PET-OMat-S+D3(BJ) (machine-learned potential) run on triclinic Cd₃Hg₅O₈ (P1, No. 1), at 4 GPa finished: average volume per atom = 14.3 Å^3/atom